With LDA, we obtain for the (100) surface of Ag2SiS3 (Cmc21) (11.4 Å film) (remark: doubtful: it includes the strain energy of another functional's geometry) a surface energy γ of 0.2 J/m2.
Calculations on the (11-20) surface of GaInN2Sc4 (#187) (thickness t = 4.8 Å) with HSE06 (remark: doubtful: it includes the strain energy of another functional's geometry) yield a surface energy γ of 1.5 J/m2.
With r2SCAN+SOC, we obtain for the (110) surface of LiRuSiTa (#216) (thickness t = 19.1 Å) a surface energy γ of 2.3 J/m2.
Calculations on the (001) surface of Ca3VN3 (Cmcm) (7.5 Å film) with HSE06 yield a surface energy γ of 1.0 J/m2.
With rigid-ion Morse (force field), we obtain for the (100) surface of Co2Ge3O8 (#12) (thickness t = 4.8 Å) a surface energy γ of 0.9 J/m2.
With rVV10, we obtain for the (11-20) surface of Ag2AlCu4 (#160) (thickness t = 6.8 Å) (remark: doubtful: it includes the strain energy of another functional's geometry) a surface energy γ of 1.2 J/m2.
Calculations on the (100) surface of BaBi4Mg2Sr (#107) (thickness t = 11.6 Å) with PBEsol+D3(BJ) (remark: doubtful: it includes the strain energy of another functional's geometry) yield a surface energy γ of 1.0 J/m2.
Calculations on the (11-20) surface of Mn2SiY (#160) (thickness t = 5.8 Å) with PBEsol (remark: doubtful) yield a surface energy γ of 2.2 J/m2.
With HSE06, we obtain for the (100) surface of Ca3PdZn8 (#12) (thickness t = 4.4 Å) (remark: doubtful: it includes the strain energy of another functional's geometry) a surface energy γ of 0.8 J/m2.
Calculations on the (11-20) surface of CuAl3 (R-3m) (4.2 Å film) with MS-B86bl (remark: doubtful: it includes the strain energy of another functional's geometry) yield a surface energy γ of 1.2 J/m2.
With HSE06, we obtain for the (11-20) surface of LaNi4Sn2Y (#187) (thickness t = 4.3 Å) (remark: doubtful: it includes the strain energy of another functional's geometry) a surface energy γ of 1.2 J/m2.
Calculations on the (001) surface of Mg2PdSn2 (#141) (thickness t = 14.7 Å) with vdW-DF2 (remark: doubtful: it includes the strain energy of another functional's geometry) yield a surface energy γ of 0.3 J/m2.
Calculations on the (10-10) surface of Bi2Sc6Zn (#189) (thickness t = 6.7 Å) with SevenNet-l3i5 (machine-learned potential) yield a surface energy γ of 0.6 J/m2.
With r2SCAN, we obtain for the (110) surface of GeO4Ti (#12) (thickness t = 3.5 Å) a surface energy γ of 0.6 J/m2.
With PBEsol, we obtain for the (100) surface of MgVGe (P4/nmm) (9.5 Å film) a surface energy γ of 1.7 J/m2.
With PET-OMat-S (machine-learned potential), we obtain for the (110) surface of Heusler AlFe2Mn (#225) (thickness t = 6.0 Å) (remark: not the ground state) a surface energy γ of 2.4 J/m2.
With vdW-DF, we obtain for the (100) surface of ScNi2P2 (I4/mmm) (3.7 Å film) (remark: doubtful: it includes the strain energy of another functional's geometry) a surface energy γ of 1.5 J/m2.
With PBEsol, we obtain for the (110) surface of AlCoRh2 (#225) (thickness t = 4.2 Å) a surface energy γ of 2.2 J/m2.
With PBEsol, we obtain for the (010) surface of BaLa5Sb6 (#12) (thickness t = 13.9 Å) (remark: doubtful: this method may have relaxed the cell to another structure than the given one) a surface energy γ of 1.0 J/m2.
Calculations on the (100) surface of Cl2Rb (#139) (thickness t = 6.7 Å) with HSE06 yield a surface energy γ of 0.3 J/m2.
With BEEF-vdW, we obtain for the (11-20) surface of AgS6Ti3 (#148) (thickness t = 5.8 Å) (remark: doubtful: it includes the strain energy of another functional's geometry) a surface energy γ of 0.5 J/m2.
With PBEsol, we obtain for the (100) surface of Ir3Ni7 (#12) (thickness t = 12.6 Å) a surface energy γ of 3.1 J/m2.
With PBEsol, we obtain for the (11-20) surface of SrSnTeO6 (P312) (5.3 Å film) a surface energy γ of 1.1 J/m2.
With EAM (force field), we obtain for the (100) surface of Ag2CuMg (#119) (thickness t = 3.9 Å) a surface energy γ of 0.8 J/m2.
Calculations on the (11-20) surface of Mg2B (P-3m1) (9.4 Å film) with PET-MAD-S 1.6 (machine-learned potential) yield a surface energy γ of 1.2 J/m2.
With r2SCAN+rVV10, we obtain for the (100) surface of AlCoCu (#11) (thickness t = 3.8 Å) (remark: doubtful: it includes the strain energy of another functional's geometry) a surface energy γ of 2.1 J/m2.
Calculations on the (001) surface of potassium hexabromoosmate (K2OsBr6) (#12) (thickness t = 5.9 Å) with HSE12 (remark: doubtful: it includes the strain energy of another functional's geometry) yield a surface energy γ of 0.1 J/m2.
With HSE06, we obtain for the (001) surface of LaYBi (I4/mmm) (8.9 Å film) (remark: doubtful: it includes the strain energy of another functional's geometry) a surface energy γ of 0.8 J/m2.
Calculations on the (100) surface of AgAu2In (#119) (thickness t = 10.2 Å) with PBEsol yield a surface energy γ of 1.0 J/m2.
Calculations on the (11-20) surface of AsC2PTi4 (#187) (thickness t = 4.7 Å) with LDA (remark: doubtful: it includes the strain energy of another functional's geometry) yield a surface energy γ of 2.6 J/m2.
Calculations on the (10-11) surface of AgCu8 (#148) (thickness t = 11.3 Å) with EAM (force field) yield a surface energy γ of 1.5 J/m2.
With MEAM (force field), we obtain for the (001) surface of Ni13V2 (#2) (thickness t = 12.3 Å) a surface energy γ of 2.2 J/m2.